Within DFT-LDA, tetragonal Pb2SSe in I41/amd, no. 141 (at 1 GPa) is found to have a lowest optical phonon at the zone centre (negative if imaginary) of 38.31 cm⁻¹. orthorhombic PbCd3Se3Te in Pmm2, no. 25 (under biaxial strain of -1.5% in the (010) plane) was studied in B3LYP, where its computed band gap equals 2.5 eV. Within vdW-DF-cx, tetragonal intermetallic LaAu4 in I4/mmm, no. 139 is found to have a volume of 21 Å³/atom. Within HSE06+D3(BJ), monoclinic Ge2SSe3 in Cm, no. 8 (under biaxial strain of -3.6% in the (001) plane) is found to have a lowest optical phonon at the zone centre (negative if imaginary) of 70.91 cm⁻¹. Within HSEsol, orthorhombic intermetallic Sr2AlAu in Amm2, no. 38 is found to have a computed band gap of 0.0 eV. Within r²SCAN, monoclinic In2H2O2SeS in Pm, no. 6 is found to have an energy of formation of -1.1 eV/atom. monoclinic intermetallic Mg6IrRh2Cu3 in C2/m, no. 12 (at 3 GPa) was studied in GGA-PBEsol (remark: without LO-TO splitting), where its top optical phonon equals 352 cm-1. Within r²SCAN, monoclinic VMoSiGe3 in Cm, no. 8 is found to have a computed band gap of 0.0 eV. tetragonal InNbO3 (indium niobium oxide) in P4mm, no. 99 was studied in MN15-L, where its computed band gap equals 1.3 eV. trigonal CGeSi4 in P3m1, no. 156 was studied in PET-OMAD-S (machine-learned potential), where its lowest optical phonon at the zone centre (negative if imaginary) equals 81.39 cm⁻¹. tetragonal ScGe2NbO8 in I-4m2, no. 119 was studied in GGA-PBEsol, where its hole mass (harmonic mean over directions) equals 2.619 m_e, its shear modulus (Hill average) equals 84.75 GPa, its Young's modulus (Hill average) equals 223.7 GPa, its elastic constant C11 equals 347.8 GPa and its elastic constant C12 equals 89.24 GPa. monoclinic CaGa2Se2Te2 in C2, no. 5 was studied in PET-OMAD-S (machine-learned potential), where its bulk modulus equals 14 GPa. Within r²SCAN, cubic SrAlF6 (strontium aluminum fluoride) in Fm-3m, no. 225 (remark: without LO-TO splitting) is found to have a top optical phonon of 593 cm-1. hexagonal Ba2CuZnGe2 (barium copper zinc germanide) in P-6m2, no. 187 was studied in r²SCAN (remark: doubtful), where its Drude plasma energy (along c) equals 0.429 eV and its resistivity times mean free path, ρλ (along c) equals 609.2 10⁻¹⁶ Ω m². orthorhombic Mg2Cd3S4Se in Imm2, no. 44 was studied in r²SCAN, where its lattice constant a equals 4.138 Å, its lattice constant b equals 4.145 Å, its lattice constant c equals 29.08 Å, its density equals 3.950 g/cm³, its mean distance to the nearest neighbour equals 2.505 Å and its shortest distance from Se to its first shell of neighbours equals 2.556 Å. orthorhombic InGa6P7 (indium gallium phosphide) in Imm2, no. 44 was studied in vdW-DF2, where its computed band gap equals 0.5 eV.